First-principles data

Compound & Symmetry & Method & Result \\
\hline
MnCu2Zn & Fm-3m & DFT-r2SCAN & 3d orbital population per Mn atom (occupied states) 5.7; occupied Mn 3d band center relative to the Fermi level -3.16 eV; 3d orbital population per Cu atom (occupied states) 9.8; occupied Cu 3d band center relative to the Fermi level -3.37 eV; 3d orbital population per Zn atom (occupied states) 10; occupied Zn 3d band center relative to the Fermi level -7.52 eV \\
BaSbO2F & Cmcm & DFT-r2SCAN & 2p orbital population per O atom (occupied states) 5.1; centroid of the occupied O 2p PDOS (E_VBM = 0) -2.92 eV; 2p orbital population per F atom (occupied states) 5.8; centroid of the occupied F 2p PDOS (E_VBM = 0) -2.76 eV \\